1. Ag2HgPbTe4 in I-42m: HSEsol volume 33.4 A^3/atom